DFT results

amorphous SiBNH (atomic ratio Si:B:N:H = 30:7:31:32, ρ = 2.419 g/cm³) by r2SCAN+rVV10 (remark: a learned potential made the glass) → modulus of elasticity 141 GPa, mean bond distance 1.744 Å, per-atom formation energy -0.562 eV/atom, pressure (−Tr(σ)/3) 4.2 GPa
amorphous Se0.37Ge0.36Te0.27 by r2SCAN with HSE06's shift (remark: a learned potential made the glass; this method failed a lab check: Tauc gap, between like materials) → calculated Tauc optical gap 0.907 eV
amorphous Te0.4Se0.39Ge0.16As0.05 by r2SCAN with HSE06's shift (remark: a learned potential made the glass; this method failed a lab check: Tauc gap, between like materials) → calculated Tauc optical gap 1.04 eV
amorphous indium-germanium-selenium (20 at.% In, 20 at.% Ge and 60 at.% Se) by r2SCAN+rVV10 (remark: a learned potential made the glass) → mass per unit volume 5.021 g/cm³, modulus of elasticity 27.2 GPa, ⟨CN⟩ 3.20, mean bond distance 2.571 Å, per-atom formation energy -0.375 eV/atom